DFT results

formula	symmetry	method	remark	formation energy referenced to the Cc phases of Ge2N2O and Si2N2O [meV/atom]
Si3GeN4O2	P1	HSE06	doubtful: it includes the strain energy of another functional's geometry	5.819